Task: estimate the DFT-PBEsol result for In5AlN6 (10-10) [P31m, trigonal] (slab thickness = 5.2 Å).
Answer: ionization potential 5.07 eV

Q: What does PBE+D3(BJ) give for a freestanding sheet of ZrSnSSe3 [Cm, monoclinic] (1 monolayer)?
A: The ionization potential is 5.97 eV.

Q: What does DFT-PBE give for LuScO3 (11-20) [P3m1, trigonal] (slab thickness = 6.9 Å)?
A: The ionization potential is 4.59 eV.

Q: What does DFT (r2SCAN) give for a freestanding sheet of Sn2Ge2TeSe7 (remark: doubtful)?
A: The ionization potential is 5.89 eV.

Task: estimate the DFT-PBE result for MgSiAs2 (010) [Pna21, orthorhombic] (slab thickness = 12.6 Å).
Answer: ionization potential 5.31 eV

Task: estimate the DFT-PBEsol result for NaScSTe (11-20) [R3m, rhombohedral] (slab thickness = 6.0 Å).
Answer: ionization potential 4.45 eV

Task: estimate the DFT-PBEsol result for Ga4PAs3 (11-20) [R3m, rhombohedral] (slab thickness = 6.0 Å).
Answer: ionization potential 5.07 eV

Task: estimate the AM05 result for SiGe (001) [C2/c, monoclinic] (11.1 Å slab, dangling bonds saturated with H).
Answer: ionization potential 4.71 eV

Q: What does DFT (LDA) give for a freestanding sheet of GeC [P63/mmc, hexagonal] (5 layers thick)?
A: The ionization potential is 4.87 eV.

Task: estimate the DFT-PBEsol result for a sheet of WMo2S4Se2.
Answer: ionization potential 5.66 eV

Q: What does DFT-PBEsol give for a freestanding sheet of Si4H (Cl substitution at the outermost H sites)?
A: The ionization potential is 5.62 eV.

Task: estimate the revPBE result for In2AlAs3 (11-20) [P3m1, trigonal] (slab thickness = 6.4 Å).
Answer: ionization potential 5.01 eV

Task: estimate the r2SCAN+D3(BJ) result for the (11-20) surface of Cu2InScO4 [P-3m1] (8.1 Å film).
Answer: ionization potential 4.31 eV

Q: What does DFT-PBE give for 4H-Ge (0001) (19.7 Å slab, dangling bonds saturated with H)?
A: The ionization potential is 4.23 eV.

Task: estimate the DFT-PBE result for a freestanding sheet of CaH4CdO4.
Answer: ionization potential 4.57 eV

Q: What does DFT (r2SCAN) give for TiVO4 (100) [P-421m, tetragonal] (slab thickness = 9.1 Å)?
A: The ionization potential is 5.77 eV.

Task: estimate the DFT (LDA) result for ZrSnS4 (110) [Imma, orthorhombic] (slab thickness = 5.1 Å).
Answer: ionization potential 6.16 eV

Q: What does SCAN give for substitutional phosphorus on the sulfur site (P_{S}) in a sheet of MoSTe (x_P = 14.3%) (remark: doubtful)?
A: The ionization potential is 4.50 eV.

Task: estimate the DFT (LDA) result for In2Ga2AlP5 (010) [Imm2, orthorhombic] (slab thickness = 4.0 Å).
Answer: ionization potential 5.57 eV

Q: What does rev-vdW-DF2 give for a freestanding sheet of CdI2-type HfSe2 (5 layers thick)?
A: The ionization potential is 5.67 eV.

Task: estimate the DFT-PBE result for Ga2Al3Sb5 (11-20) [R3m, rhombohedral] (slab thickness = 6.6 Å).
Answer: ionization potential 4.77 eV

Q: What does DFT-PBEsol give for ZrO2 (010) [Pnma, orthorhombic] (slab thickness = 6.8 Å)?
A: The ionization potential is 5.77 eV.

Task: estimate the revPBE result for a freestanding sheet of WTe2 (biaxially strained in-plane by -0.75%).
Answer: ionization potential 4.55 eV

Task: estimate the hybrid DFT (HSE06) result for CuPt-ordered InGaAs2 (11-20) [R3m, rhombohedral] (slab thickness = 8.3 Å).
Answer: ionization potential 5.32 eV